DFT results

The (010) surface of PtNiGeSi in P2₁/m, #11 (7.1 Å thick layer) was studied in optB88-vdW, where its density of states within about 0.2 eV of the Fermi level equals 0.516 states/eV per atom. The (100) surface of HfNb₃Ti₂C₆ in C2/m, #12 (6.6 Å thick layer) was studied in PBEsol, where its density of states within about 0.2 eV of the Fermi level equals 0.248 states/eV per atom. The (010) surface of Pd₅PtGe₃ in Amm2, #38 (11.5 Å thick layer) was studied in PBE, where its density of states within about 0.2 eV of the Fermi level equals 0.290 states/eV per atom. Within vdW-DF2, the (110) surface of PtPdAuIn in Pmm2, #25 (7.1 Å thick layer) is found to have a density of states within about 0.2 eV of the Fermi level of 0.340 states/eV per atom. The (010) surface of lautite (CuAsS) in Pnma (7.7 Å film) was studied in PBE, where its density of states within about 0.2 eV of the Fermi level equals 0.320 states/eV per atom. The (010) surface of CrPd₃Co₂O₆ in C2/m, #12 (12.8 Å thick layer) was studied in LDA, where its density of states within about 0.2 eV of the Fermi level equals 0.543 states/eV per atom, its spin polarisation near the Fermi level equals 2.55 % and its largest spin moment on one atom equals 2.424 μB. The (010) surface of RuGeO₄ in Cmmm, #65 (6.3 Å thick layer) was studied in r²SCAN, where its density of states within about 0.2 eV of the Fermi level equals 0.541 states/eV per atom. MgAl in R-3m, #166 was studied in LDA, where its density of states within about 0.2 eV of the Fermi level equals 0.399 states/eV per atom and its mean Fermi velocity equals 12.09 10⁵ m/s. Within PBE, the (11-20) surface of InBP₂ in P3m1, #156 (5.5 Å thick layer) is found to have a density of states within about 0.2 eV of the Fermi level of 0.305 states/eV per atom. Within BLYP, Ti₂VN₃ in I4/mmm, #139 is found to have a density of states within about 0.2 eV of the Fermi level of 0.566 states/eV per atom. Within LDA, the (010) surface of FeB-type titanium monosilicide (7.3 Å thick layer) is found to have a density of states within about 0.2 eV of the Fermi level of 0.698 states/eV per atom. A two-dimensional (2D) nanosheet of arsenolamprite (arsenic) (number of layers: 2) was studied in PBE+D3(BJ), where its density of states within about 0.2 eV of the Fermi level equals 0.038 states/eV per atom. A film, in (110) orientation, of CoFe (≈10 Å thick, Fe → Ag substitution at the outermost Fe sites) was studied in PBEsol, where its density of states within about 0.2 eV of the Fermi level equals 0.807 states/eV per atom, its spin polarisation near the Fermi level equals -57.17 % and its largest spin moment on one atom equals 2.689 μB. Within PBE, the (100) surface of SnGe in C2/m, #12 (10.7 Å thick layer) (remark: doubtful) is found to have a density of states within about 0.2 eV of the Fermi level of 0.364 states/eV per atom. WMoN in Imma was studied in r²SCAN, where its density of states within about 0.2 eV of the Fermi level equals 0.487 states/eV per atom. Within LDA, a film, in (10-10) orientation, of CrTe (chromium monotelluride) (with a thickness of about 10 Å) is found to have a density of states within about 0.2 eV of the Fermi level of 0.634 states/eV per atom, a spin polarisation near the Fermi level of 35.25 % and a largest spin moment on one atom of 3.583 μB. The (10-10) surface of WMoSi₂ in P-3m1, #164 (5.4 Å thick layer) was studied in r2SCAN+rVV10, where its density of states within about 0.2 eV of the Fermi level equals 0.769 states/eV per atom. The (100) surface of Ta5VC6 in C2/m (13.2 Å film) was studied in r²SCAN, where its density of states within about 0.2 eV of the Fermi level equals 0.289 states/eV per atom. YTaC₂ in R-3m, #166 was studied in PBE, where its density of states within about 0.2 eV of the Fermi level equals 0.164 states/eV per atom. Within LDA, a film, in (111) orientation, of Au (gold) (≈12 Å thick, Au → Pt substitution at the outermost Au sites) is found to have a density of states within about 0.2 eV of the Fermi level of 0.514 states/eV per atom. Within r2SCAN+rVV10, PdNiGeSi in P2₁, #4 is found to have a density of states within about 0.2 eV of the Fermi level of 0.295 states/eV per atom. The (001) surface of PtPb4 in Ccce (10.0 Å film) was studied in PBE (remark: doubtful), where its density of states within about 0.2 eV of the Fermi level equals 0.606 states/eV per atom. A film, in (110) orientation, of TiFe (≈12 Å thick, Fe → Zn substitution at the outermost Fe sites) was studied in LDA, where its density of states within about 0.2 eV of the Fermi level equals 0.835 states/eV per atom. The (001) surface of TiMo₂Si₆ in C222, #21 (13.0 Å thick layer) was studied in r²SCAN, where its density of states within about 0.2 eV of the Fermi level equals 0.401 states/eV per atom.